Calculated properties

crystal, symmetry, case, functional, remark, result
tetragonal InGaSb2, I-42d, -, DFT-r2SCAN, -, formation enthalpy -0.23 eV per atom
rhombohedral Ag2CuAl2, R3m, "neutral copper vacancy, 35-atom supercell, elemental reference states", DFT-HSE06, doubtful: it includes the strain energy of another functional's geometry, ΔEf 0.84 eV
rhombohedral BaB2HfO6, R-3, "scandium incorporated on the hafnium sublattice, site fraction 1/4", DFT-PBEsol, "doubtful: the moment doesn't fit the electron count, so bands are partly filled on this k-mesh", net spin magnetic moment per cell 0.851 μB; largest local magnetic moment (spin contribution) 0.062 μB
monoclinic Ca4Zn2Cd2As3P, Pm, -, DFT-HSE06, -, energy relative to the composition-weighted average of Ca2ZnCdP2 and Ca2ZnCdAs2 in their P2/m forms 3.866 meV atom⁻¹